r²SCAN gives AuKO$_2$ (Pmmm, no. 47) a net magnetic moment of 0.0 μB per atom. Meep, on r2SCAN+U predicts that Fe2WO6 (Pbcn) (gap: own, wavelength: 365, period: 100, width: 30, height: 150) has a wire-grid extinction ratio at 365 nm of 16.1 dB and a wire-grid transmittance at 365 nm of 74 %. r²SCAN gives Ga$_3$Ni$_4$Si (R3, no. 146) a formation energy of -0.4 eV per atom. Boltzmann equation in r2SCAN+rVV10 gives Cs$_2$HfS$_3$ (Cmcm, no. 63) (temperature: 100) a mean lattice thermal conductivity at 100 K by the Boltzmann equation in r2SCAN of 1.85 W/(m K), a lattice thermal conductivity in its worst direction at 100 K by the Boltzmann equation in r2SCAN of 1.28 W/(m K), a ratio of the best direction's lattice thermal conductivity to the worst's at 100 K by the Boltzmann equation in r2SCAN of 2.14, a mean width of the phonons, as a share of their frequency, at 100 K by the Boltzmann equation in r2SCAN of 1.65 % and a share of the lattice thermal conductivity that is tunnelling between modes at 100 K by the Boltzmann equation in r2SCAN of 3.17 %.